HSE06-D3(BJ)//r²SCAN+rVV10 gives the reaction O-H* + O-SiPh(OMe)2* → (O)2SiPh(OMe)* + MeOH (later ligand exchange; following O-H* + SiPh(OMe)3 → O-SiPh(OMe)2* + MeOH; the grafted Si is bonded to one O of the surface) on amorphous SiO₂ with a surface OH concentration of 4.1 per nm² (1.45 nm² supercell) (remark: not checked against measurements; one patch of a glass that a learned potential made) a reaction energy (to the separated products, at the best site found) of 0.88 eV.
r2SCAN meta-GGA predicts that the Nᵢ–Hᵢ pair in m-hafnium dioxide (charge 0, C1 symmetry, local vibrational mode: the 2nd highest of 4, a bend or wag of H across its bond to N) has a share of the mode's kinetic energy (on the defect's H) of 0.91, a share of the mode's kinetic energy (on the defect's N) of 0.05 and a share of the mode's kinetic energy (on an O 1.48 Å from the defect's N) of 0.04.
scalar-relativistic PBE0 predicts that the isolated neutral Rb–Sn diatomic system (energy: CM frame, scattering: classical, potential: repulsive part, state: lowest found) (remark: not checked against measurements) has a momentum-transfer cross section (at 100 eV) of 5.36 Å², a momentum-transfer cross section (at 300 eV) of 3.27 Å², a momentum-transfer cross section (at 1000 eV) of 1.81 Å² and a momentum-transfer cross section (at 3000 eV) of 0.949 Å².
rev-vdW-DF2 predicts that SiN(C(CH₃)(NCH₃))(CH₃)/δ-Ni₂Si(100) (Ni-terminated, cell axes b < a < c) (remark: this method missed its lab check; the surface itself rearranges) has a formation energy (against CH4(g), NH3(g), SiH4(g) and H2(g)) of 2.05 eV.
RPBE on rescaled r²SCAN geometries predicts that a free-standing 0.6 nm diameter [100] nanowire of tantalum monophosphide (space group I4₁md) (6 atoms/cell, cell formula Ta₃P₃, 300 K, I ∥ wire axis) (remark: not checked against measurements) has a ballistic conductance of 5.00 G₀, a ballistic conductance per cross-sectional area of 1.34 ×10¹⁵ S/m², a ratio to the bulk's ballistic conductance per area of 26.6 and a ratio to the bulk's conductivity (at the same constant relaxation time) of 28.1.
ωB97M-V//ωB97X-D3(BJ) gives the gas-phase dissociation Ga(NEtMe)3 → Ga(NEtMe)2 + NEtMe (remark: not checked against measurements) a bond dissociation energy at 0 K of 3.14 eV.
RPBE ΔSCF on r²SCAN+rVV10 geometries predicts that a Cl atom (bonded to Al and 2 Ru of the surface; one of 2 alike) of reacted Cl2 (split into 2 × Cl (on Al and Ru)) on clean RuAl(110) (surface coverage 1.00 nm⁻²) (remark: its lab check passed, but had no case like this; other products may be lower) has a core-level Cl 2p3/2 binding energy (from the Fermi level, calibrated to one measured line) of 198.98 eV.
r²SCAN+rVV10 gives the reaction [C2H3O2]* + Ru(EtCp)2 → EtCp* + [C2H3O2]Ru(EtCp)* (Ru(EtCp)2 = bis(ethylcyclopentadienyl)ruthenium) at a full inhibitor layer of acetic acid (bound by AcOH → C2H3O2* + ½ H2; 7.6 per nm²) on bare Ru(0001) (1.57 nm² cell) (remark: not checked against measurements; from a constrained structure, not a true saddle) a transition-state energy (relative to the separated reactants) of 7.72 eV and an activation barrier (from the adsorbed state) of 8.25 eV.
r²SCAN+rVV10 gives a C atom (in CH3AlCl; bonded to 3 H and Al) of reacted AlMe2Cl (split into CH3AlClF (with F from the slab, on F) and CH3 (on Si)) on F/Si(100)-(2×1) (1 ML, one F per dimer atom) (surface coverage 0.85 nm⁻²) (remark: other products may be lower) a bond length C-H of 1.09 Å, a bond length C-Al of 1.92 Å and a height above the adsorbate-free surface's top heavy atom of 2.4 Å.
CCSD(T)//ωB97X-D3(BJ) gives H⁻ production by DEA to gas-phase CH₂CN with CHCN as the neutral fragment (parent molecule: cyanomethyl radical) (remark: not checked against measurements) a thermochemical threshold energy at 0 K of 3.72 eV.
r²SCAN+rVV10 on r²SCAN geometries predicts that one additional Zn atom in a low-density amorphous SiO₂ network (charge +2, Fermi level at the gap centre, ⟨lowest-energy site⟩ averaged over the simulation cells) (remark: not checked against measurements; the glass is a bond-switching model) has a solution energy (against bulk Zn) of 3.11 eV and a solution energy (against a free Zn atom) of 1.42 eV.
RPBE-D3//r²SCAN+rVV10 gives acetylacetone (enol) adsorbed on fluorinated β-Ga2O3(010), with 2.9 terminal F and 8.7 bridging F per nm² (coverage 0.73 per nm², intact) (remark: not checked against measurements; the surface is metastable, as it has a lower form) an adsorption energy (negative if bound) of -1.45 eV.
DFT-LDA gives TiO₂:Sn (rutile, 5 Sn_Ti in 8 f.u.) (orthorhombic Imm2, single SQS, no external stress, in the ideal rutile basis with b ≥ a) (remark: the same calculation in r2SCAN+rVV10 missed its lab check; the cell is polar, so this may be a frozen ferroelectric's response; undoped rutile TiO2 comes out much too soft) a soft-mode frequency along a of 72 cm-1, a soft-mode frequency along b of 72 cm-1, a soft-mode frequency along c of 342 cm-1, a soft-mode share of the ionic permittivity along a of 0.47, a soft-mode share of the ionic permittivity along b of 0.47 and a soft-mode share of the ionic permittivity along c of 0.39.
HSE06 hybrid DFT gives a Ga_Si center in GeSi₃ (space group P4̄m2) (chemically ordered alloy, 2g lattice site, coordination shell of 2 Si and 2 Ge with mean radius 2.38 Å, atoms exchanged with the pure elemental phases) (remark: not checked against measurements) a formation energy with Fermi level in mid gap of 0.39 eV, a most stable charge with Fermi level in mid gap of -1 e, a formation energy with Fermi level at valence band top (charge 0) of 0.64 eV and a formation energy with Fermi level at valence band top (charge -1) of 0.85 eV.
transition-state theory on optB88-vdW//r²SCAN+rVV10 (no better than guessing on published processes) predicts that the initial uptake of HfCl4 after the inhibitor diethyl sulfide (100 Pa; a layer with a one-molecule gap in each cell wherever it stays) on bare Cu(111) surface relative to amorphous SiO₂ with 4.1 OH nm⁻² (10 Pa precursor partial pressure) (remark: r2SCAN+rVV10 missed its lab check on sticking probabilities; first steps on ideal surfaces, not a film's selectivity; one patch of a glass that a learned potential made; the limits are for a further step that takes 1 s or no time; the slab has a lower form; this approach missed its lab check on selectivity; uptake on Cu(111) is rough) has a lower limit of log10 of the uptake rate on Cu(111) over that on SiO2 (150 °C) of -8.1, a lower limit of log10 of the uptake rate on Cu(111) over that on SiO2 (250 °C) of -9.6, a lower limit of log10 of the uptake rate on Cu(111) over that on SiO2 (350 °C) of -10.5, a upper limit of log10 of the uptake rate on Cu(111) over that on SiO2 (150 °C) of 0.0, a upper limit of log10 of the uptake rate on Cu(111) over that on SiO2 (250 °C) of 0.0 and a upper limit of log10 of the uptake rate on Cu(111) over that on SiO2 (350 °C) of 0.0.
r²SCAN+rVV10 predicts that HfCl4 adsorbed on a full inhibitor layer of pyridine (bound by pyridine → C5H4N* + ½ H2; 4.7 per nm²) on bare (111) face of copper (surface cell area 1.48 nm²) has a shortest distance from the molecule's Hf to an inhibitor's H of 3.07 Å, a height of the precursor's Hf above the undisturbed layer's top heavy atom of 3.6 Å and a net Bader charge of the adsorbed molecule of -0.15 e.
PBEsol on r²SCAN geometries predicts that an Al_O center in iridium dioxide (space group P4₂/mnm) (Δμ_i ≤ 0 and vacancy E_f ≥ 0 as the only bounds on the rich limits, no limits from other compounds) (remark: not checked against measurements) has a solution energy (Ir-rich, Al from bulk Al) of 1.22 eV and a solution energy (O-rich, Al from bulk Al) of 2.55 eV.
r²SCAN ΔSCF on HSE06 geometries predicts that an O atom (bonded to 2 Si at 1.61 to 1.62 Å with an angle of 124°; 5.0 Å into the amorphous SiO2 from the interface) in a stack of model 2 of the SiO₂/Si(001) interface (remark: atoms' shifts narrowly missed their lab check; one small model of the interface) has a core-level O 1s binding-energy shift (relative to the mean line inside the amorphous SiO2) of -0.05 eV.
r2SCAN meta-GGA predicts that an O atom (bonded to 4 Zn; 3.02 Å from the defect) at an O vacancy (charge 0; the missing O was bonded to 1 In and 3 Zn; nearest metals In at 1.2 Å, Zn at 2.0 Å, Zn at 2.4 Å, Zn at 2.8 Å and Zn at 3.3 Å) in In-Ga-Zn oxide (amorphous, 3:1:1 metal atomic ratio) (remark: not checked against measurements; a learned potential made the glass; with the core hole its sign may differ) has an initial-state O 1s binding-energy shift (relative to its element's mean in the defect-free film) of 0.62 eV and an initial-state O 1s binding-energy shift (relative to the same atom without the defect) of 0.24 eV.
r²SCAN with half a core hole gives an O atom (neighbours Ga at 1.80 Å (which has 4 O), Zn at 2.06 Å (4 O), In at 2.17 Å (6 O)) in low-density amorphous InGaZnO₄ (5.53 g/cm³) (sample 1, generated by quenching, no defect introduced, smeared by 1 eV, energy axis anchored to the peak position measured for ZnO) (remark: not checked against measurements; a learned potential made the glass) a peak cross-section of the O K-edge absorption (1st of 3 peaks) of 1.14 Mb, a peak cross-section of the O K-edge absorption (2nd of 3 peaks) of 0.75 Mb and a peak cross-section of the O K-edge absorption (3rd of 3 peaks) of 0.43 Mb.
r2SCAN meta-GGA gives TaN (space group P-6m2) (WC-type structure, in shear on (10-10) along [0001], other stresses relaxed) a true shear stress (at 1.4% shear strain) of 3.51 GPa, a true shear stress (at 3.5% shear strain) of 8.70 GPa, a true shear stress (at 7% shear strain) of 16.8 GPa, a true shear stress (at 10.5% shear strain) of 23.4 GPa, a true shear stress (at 12.2% shear strain) of 25.7 GPa and a true shear stress (at 14% shear strain) of 27.3 GPa.
LDA on r²SCAN+rVV10 geometries gives a free-standing (001) slab of polar orthorhombic (Pca21) HfO₂ with 6 cation layers (polar axis c, 1×2 cell, with 2 × (OH⁻ added on the positive face and H⁺ added on the negative face), doped with 1 La for Hf and 1 F for O per 52 Å² cell, dopants in the outermost cation layer at the polarization's negative face) (remark: the same calculation in r2SCAN+rVV10 missed its lab check) a segregation energy from the film's middle (negative if favorable) of -1.780 eV per La.
r²SCAN+rVV10 gives Y- and Ta-codoped o-Hf₀.₅Zr₀.₅O₂ (Pca2₁), Y at 12.5% and Ta at 12.5% of the cation sublattice (zero external stress, random alloy modelled by one Hf₁₂Zr₁₂Y₄Ta₄O₆₄ SQS) (remark: not checked against measurements) a lattice constant a of 5.261 Å, a lattice constant b of 5.058 Å and a lattice constant c of 5.084 Å.
HSE06 (partly with r²SCAN force constants) + T-matrix and Boltzmann transport gives a Cuᵢ center in zinc blende boron monoarsenide (q = +1, defect density 1×10²⁰ cm⁻³, without phonon-carrier scattering) (remark: the same calculation in r2SCAN missed its lab check on dopants that give free carriers) a lattice thermal conductivity at 200 K of 215 W/(m K), a lattice thermal conductivity at 400 K of 135 W/(m K) and a lattice thermal conductivity at 600 K of 108 W/(m K).
ωB97M-V//ωB97X-D3(BJ) predicts that the gas-phase dissociative electron attachment e⁻ + SiMe2F(NHSiMe3) → SiMe2F + NHSiMe3⁻ (remark: not checked against measurements) has a thermochemical threshold energy at 0 K of 3.43 eV.
LC-ωPBE-D3(BJ)/SMD//B3LYP-D4 with no outer waters gives the aqueous conversion of [Co(NH3)6]²⁺ (octahedral, quartet) to [Co(NH3)6]²⁺ (octahedral, doublet) (remark: not checked against measurements) a standard Gibbs energy change at 25 °C of 27.6 kJ/mol.
HSE06 on r²SCAN+rVV10 geometries gives calcium and tantalum co-doped zinc blende GaN, 4.17 at.% Ca and 2.08 at.% Ta on the cation sublattice (zero external stress, random alloy modelled by one Ga₄₅Ca₂TaN₄₈ SQS) (remark: not checked against measurements) a highest filled level relative to the wurtzite phase's (aligned at the anions) of 0.42 eV and a lowest empty level relative to the wurtzite phase's (aligned at the anions) of -0.19 eV.
r2SCAN meta-GGA predicts that Cu interstitial in hydrogenated amorphous silicon carbonitride (a-SiCN:H, 39 at.% H) (q = 0, average of the lowest-energy sites of the cells) (remark: the glass is a bond-switching model) has a Bader charge of Cu of 0.36 e and a net spin moment of 1 μB.
r2SCAN meta-GGA gives an O atom (bonded to 1 In, 1 Ga and 1 Zn; 3.66 Å from the defect) at an O vacancy holding one H (charge -1; as H on metal; the missing O was bonded to 1 In and 2 Ga; nearest metals Ga at 1.8 Å, Ga at 2.0 Å, Ga at 2.8 Å, In at 3.0 Å and Zn at 3.3 Å) in In-Ga-Zn oxide (amorphous, 1:3:2 metal atomic ratio) (remark: such values missed their lab check; a learned potential made the glass; metals trap two of the electrons, and in HSE06 such forms are almost never as stable as charge +1; includes a lasting rearrangement of the glass) a quadrupole coupling C_Q of ¹⁷O of 5.00 MHz and a field-gradient asymmetry η of 0.39.
optB88-vdW//rev-vdW-DF2 gives scission of surface-bound CHCHCHCHC into surface-bound CHCHCH and CHC on the Al/Ir termination of IrAl(110) (remark: not checked against measurements) a reaction energy (each species adsorbed separately) of -0.08 eV.
RPBE predicts that Au2/Ag(111) (no chemical reaction with the support) (remark: the same calculation in r2SCAN+rVV10 missed its lab check) has an energy of the heaped or upright form less the flat-lying form of 0.72 eV.
r2SCAN meta-GGA predicts that a Hᵢ center in aluminium (space group Fm3̄m) (most favorable position, H 4-fold coordinated by Al) has a Bader charge of H of -1.17 e and a Bader volume of H of 8.0 Å³.